Simulation summary

Formula  Symmetry  Case  Functional  Remark  ²⁹Si a_iso [MHz]  Axial spin-dipolar term b of the ²⁹Si A-tensor (A∥ = a_iso + 2b) [MHz]
4H-SiC  P63mc  Be_C defect, 4H polytype, charge +1, spin 3/2, on the quasi-cubic site of C, about C3v symmetry, nucleus: Si with 3 C at 1.87 Å and 1 Be at 2.10 Å, 2.1 Å from the atom with the most spin, mean of 3 alike  DD-PBE0 on HSE06 geometries  this charge is never the stable one; the isotropic part lacks core polarization  -28.6  -12.1
beta-Si3N4  -  (Mg_Si–P_Si) defect complex, charge 0, spin 1/2, about C1 symmetry, nucleus: Si with 4 N at 1.72 to 1.74 Å, 1.74 Å from the atom with the most spin, mean of 2 alike  PBEsol on HSE06 geometries  the isotropic part lacks core polarization  19.5  0.36
Si-I  -  (Au_Si–Bi_Si) defect complex, charge +1, spin 3/2, about C3v symmetry, nucleus: Si with 3 Si at 2.34 Å and 1 Bi at 2.62 Å, 4.41 Å from the atom with the most spin, mean of 3 alike  HSE06  the ground state is unsure; the isotropic part lacks core polarization  -1.10  -2.43
quartz (SiO2)  P3221  (B_Si–S_O) defect complex, charge 0, spin 1/2, about C1 symmetry, nucleus: Si with 3 O at 1.61 Å and 1 S at 2.09 Å, 2.09 Å from the atom with the most spin  DD-PBE0 on HSE06 geometries  the isotropic part lacks core polarization  28.7  -0.50